Simulation summary

At the PBEsol level, Na2Te in P63/mmc shows an E_f of -0.79 eV atom⁻¹. Experiment gives Na2Te (Fm-3m) a formation enthalpy of -343.2 kJ/mol.